DFT results

AlIn3Ga2As6 in P1
functional: MACE-MPA-0 (machine-learned potential)
incompressibility: 58 GPa